First-principles data

Co on Si's site in zinc-blende SiGe (F-43m) (an ordered alloy, net spin 2 μB at charge -1 and 3 μB at charge -2) was studied in HISS + one-dimensional multiphonon theory with HSE06 coupling (remark: the carrier changes its orbital on the way; other routes probably dominate; such values missed their lab check badly, and real capture can be far faster), where its direct multiphonon capture cross-section at 300 K (electron capture at charge -1) equals 2.9e-23 cm². Si-site Sn at the (111) ESF in cubic carborundum (F4̄3m) (in the q = 0 charge state) was studied in HSE06 on r2SCAN geometries (remark: not checked against measurements), where its segregation energy (on the site nearest the fault plane, negative if bound) equals 0.006 eV and its segregation energy (on the lowest site near the fault, negative if bound) equals -0.040 eV. Within optB88-vdW//r2SCAN+rVV10, MoCl5 adsorbed on a full inhibitor layer of (dimethylamino)trimethylsilane (bound by SiMe3(NMe2) → SiC3H9* + C2H6N*; 0.7 per nm²) on dried amorphous SiO2, with strained, exposed Si and 1.4 free OH per nm² (1.45 nm² cell) (remark: not checked against measurements; one patch of a glass that a learned potential made; the slab has a lower form) is found to have a molecular adsorption energy (negative if bound) of -1.13 eV. Within DFT (r2SCAN), a Zn atom (with a share of the trapped electrons; neighbours O at 1.90, 1.94 and 2.19 Å; nearest metal In at 2.72 Å; 1.76 Å from the defect) at an O vacancy holding one H (charge -1; as H on metal; the missing O was bonded to 3 In and 1 Zn; nearest metals Zn at 1.8 Å, In at 1.8 Å, In at 2.2 Å, Zn at 2.9 Å and In at 3.2 Å) in amorphous In-Zn-O with In:Zn = 2:1 (remark: a learned potential made the glass; it may ionize in a larger cell; metals trap two of the electrons, and in HSE06 such forms are almost never as stable as charge +1) is found to have a gain of s electrons in the atom's sphere (relative to the same atom without the defect) of 0.05. Within CCSD(T)//ωB97X-D3(BJ), gas-phase TiOF₂ fragmenting into TiOF and atomic fluorine (remark: not checked against measurements; some of this molecule's thresholds have a large triples correction) is found to have a bond dissociation energy at 0 K of 6.56 eV. the gas-phase reaction Sn(NEt2)2 → SnH(NEt2) + EtN=CHMe was studied in PBE0-D3(BJ) (remark: not checked against measurements), where its activation enthalpy at 298 K (one step) equals 115.2 kJ/mol and its activation entropy at 298 K and 1 bar (one step) equals -7 J/(mol K). Within ωB97X-D3(BJ), gaseous Fe(CO)3(OH2) (name: aquatricarbonyliron) is found to have a zero-point energy of 1.316 eV. [ZrCl₂(OH)₃(H₂O)]− in water (octahedral, S = 0) was studied in ωB97M-V/SMD//B3LYP-D4 with no outer waters, where its intrinsic atomic orbital charge on Zr equals 1.53 e, its mean intrinsic atomic orbital charge per Cl ligand equals -0.63 e, its mean intrinsic atomic orbital charge per hydroxide ligand equals -0.47 e, its intrinsic atomic orbital charge on the water ligand equals 0.16 e and its intrinsic atomic orbital charge on the most positive H equals 0.435 e.